First-principles data

crystal, space group, case, method, remark, net spin on the atom (in its Voronoi cell) [electrons], net s spin on the atom (in its PAW sphere) [electrons], net p spin on the atom (in its PAW sphere) [electrons], net d spin on the atom (in its PAW sphere) [electrons]
polar orthorhombic hafnia, Pca21, "point defect Lu_Hf, charge +1, spin 1, about C1 symmetry, nucleus: Hf with 7 O at 2.02 to 2.18 Å, 3.13 Å from the atom with the most spin", HSE06, "a lower, rearranged state exists; the electron may be partly the host's own", -0.025, -0.001, -0.001, -0.024